Simulation summary

Task: estimate the the study of a defect (r2SCAN, against HSE06's band edges, with one trapped carrier's self-interaction removed) result for magnesium replacing germanium (Mg_Ge) in pyrite-type GeN₂ [Pa3̄].
Answer: E_form (mid-gap Fermi level, growth conditions favoring the defect) -0.23 eV

Task: estimate the DFT (r2SCAN) result for Al₂SiTe [C2/m].
Answer: volumetric mass density 3.26 g/cm³, E_hull (compound itself excluded from the hull) 45 meV atom⁻¹ and atomisation energy per atom 3.72 eV atom⁻¹

Task: estimate the DFT (r2SCAN) result for Ca4CdO5 [I4/m].
Answer: volumetric mass density 4.31 g/cm³, E_hull (compound itself excluded from the hull) 0 meV atom⁻¹ and atomisation energy per atom 5.20 eV atom⁻¹

Task: estimate the r2SCAN+rVV10 result for the (20-5) surface of Cu3HgTe2 [C2/m].
Answer: E_surf 0.32 J/m2

Q: What does RPBE give for the (0001) surface of Sr2NiRh3 [R-3m]?
A: The Ead of H using RPBE is -0.66 eV, the RPBE adsorption energy of OH is -1.24 eV and the RPBE-calculated ΔE_ads(H) − ΔE_ads(OH) is 0.58 eV.

Q: What does hybrid DFT (HSE06) give for HoSc(BO₃)₂ [R3̄] (remark: without spin-orbit coupling)?
A: The HSE06 Fermi surface complexity factor for electrons is 2.8, the effective mass m* of electrons along the axis of smallest mass from the HSE06 hybrid functional is 1.61 m₀, the me* (HSE06, heaviest direction) is 1.93 m₀, the smallest HSE06 direct gap between the first and second conduction bands near the band edge is 0.38 eV, the assured electron complexity factor (HSE06) is 2.8 and the assured DOS mass md* for electrons from HSE06 is 3.35 m₀.

Task: estimate the DFT (r2SCAN) result for Zr5Ge3 [P63/mcm].
Answer: K0 129 GPa

Q: What does DFT (r2SCAN) give for YNi2Al3 [P6/mmm]?
A: The formation energy per atom is -0.69 eV atom⁻¹.

Task: estimate the DFT (r2SCAN) result for Cu₈AlSi₂ [Immm].
Answer: calculated VBM–CBM gap 0.00 eV

Task: estimate the HSE06+D3 result for ordered Bi₂Te₂.₅S₀.₅ [R3̄m].
Answer: formation energy per atom -0.29 eV atom⁻¹

Task: estimate the DFT (PBEsol) result for the Heusler Fe₂VAl(210) surface (ISPIN = 1).
Answer: E_vac − EF 4.33 eV

Q: What does r2SCAN+U give for Sr₁₁CaCo₆Si₁₂O₄₂ [P1]?
A: The K0 is 96 GPa.

Q: What does DFT (r2SCAN) give for the BaMg₁₀Al₂(101) surface [Fmmm]?
A: The E_surf is 0.75 J/m2.

Q: What does DFT (r2SCAN) give for the chalcopyrite ZnGeSb₂(111) surface [I4̄2d] (remark: may be polar)?
A: The E_surf is 0.63 J/m2.

Task: estimate the DFT (r2SCAN) result for Mg₂Co₃Si [R3̄m] (remark: the magnetic order is undecided).
Answer: net magnetization 0.00 μ_B/atom

Task: estimate the r2SCAN+rVV10 result for CaGd₂Te₄ [C2/m].
Answer: formation energy per atom -1.72 eV atom⁻¹

Task: estimate the r2SCAN+U result for CdCo16Ge7O32 [P-43m] (remark: the magnetic order is undecided).
Answer: net magnetization 0.50 μ_B/atom

Q: What does DFT (r2SCAN) give for the Cu₇AuIn₈Te₁₆(114) surface [I4̄]?
A: The E_surf is 0.36 J/m2.

Task: estimate the r2SCAN+U result for Bi₂MnScO₆ [C2/c].
Answer: formation energy per atom -2.15 eV atom⁻¹

Q: What does DFT (r2SCAN) give for MoZn [Fd-3m]?
A: The volumetric mass density is 9.24 g/cm³, the E_hull (compound itself excluded from the hull) is 173 meV atom⁻¹, the atomisation energy per atom is 3.43 eV atom⁻¹ and the DOS at the Fermi level is 0.41 per eV per atom.

Task: estimate the r2SCAN+rVV10 result for Ca₆Tl₅ [Immm].
Answer: K0 32 GPa

Q: What does DFT (r2SCAN) give for NaTl3Se4 [P4/mcc]?
A: The shear modulus G is 11 GPa and the Young's modulus (Y) is 29 GPa.

Task: estimate the DFT (r2SCAN) result for LaRhGe₃ [I4mm].
Answer: volumetric mass density 7.69 g/cm³, E_hull (compound itself excluded from the hull) -55 meV atom⁻¹, atomisation energy per atom 5.00 eV atom⁻¹ and DOS at the Fermi level 0.31 per eV per atom

Task: estimate the DFT (r2SCAN) result for BaZn₃ScGaO₇ [P6₃mc].
Answer: net magnetization 0.00 μ_B/atom